Compound	Symmetry	System	Method	Remark	Formation energy E_f [eV]
Zr3S	P1	neutral argon interstitial, S-rich case, periodic cell with 32 atoms	r²SCAN+D3(BJ)-ATM	-	6.72
CuGaSn2O6	R3	neutral antisite copper on the gallium sublattice, supercell size: 40 atoms, reference: pure elements	TM	doubtful: it includes the strain energy of another functional's geometry	3.09
Sr5IrSnN2	P4/mmm	neutral nitrogen vacancy defect, supercell size: 36 atoms, reference: pure elements	DFT (r2SCAN)	not the ground state	2.51
CuP2	P21/c	neutral P interstitial, 24-atom cell, Cu-rich	PET-OMAD-S (machine-learned potential)	-	2.60
Ba3Cu2Fe2O5Se2	I4/mmm	neutral Fe-on-Cu antisite, 28-atom cell, from the pure elements	DFT-PBEsol	not the ground state	0.60
NaCuS	P6_3/mmc	neutral oxygen interstitial, supercell size: 24 atoms, reference: pure elements	r²SCAN+D4	-	-0.47
In2Al5P3Sb4	Cm	neutral antimony vacancy defect (site 2 of 4), supercell size: 42 atoms, reference: pure elements	r²SCAN+D4	doubtful: it includes the strain energy of another functional's geometry	3.79
W2RuPt	I4/mmm	neutral platinum vacancy defect, supercell size: 32 atoms, reference: pure elements	OFR2	doubtful: it includes the strain energy of another functional's geometry	4.34
Mg2CuTeO6	P1	neutral O vacancy (site 6 of 6), 30-atom cell, from the pure elements	DFT-PBEsol	-	2.95
VPtS4	C2/m	neutral antisite sulfur on the platinum sublattice, supercell size: 36 atoms, reference: pure elements	DFT (r2SCAN)	doubtful: it includes the strain energy of another functional's geometry	2.26
Mg3Cd3S2Te4	P1	neutral Te-on-Cd antisite (site 1 of 3), 36-atom cell, from the pure elements	DFT (r2SCAN)	-	2.62
CaYPd6	P4/mmm	neutral Pd vacancy (next to 8 Pd and 4 Y), 32-atom cell, from the pure elements	hybrid DFT (HSE06)	doubtful: it includes the strain energy of another functional's geometry	1.54
ordered Ga0.125Al0.875N	Fmm2	neutral aluminum vacancy defect (site 3 of 4), supercell size: 48 atoms, reference: pure elements	DFT (LDA)	doubtful: it includes the strain energy of another functional's geometry	8.38
SrGe2	Pnma	neutral Ge vacancy (site 1 of 3), 24-atom cell, Ge-rich	TM	doubtful: it includes the strain energy of another functional's geometry	1.66
RhCoNi4Al6	Pmm2	neutral nickel vacancy defect (site 4 of 4), supercell size: 24 atoms, reference: pure elements	r²SCAN+rVV10	doubtful: it includes the strain energy of another functional's geometry	1.12
lithium cobalt phosphate	C2/c	neutral antisite phosphorus on the lithium sublattice, supercell size: 42 atoms, reference: pure elements	r²SCAN+rVV10	-	7.02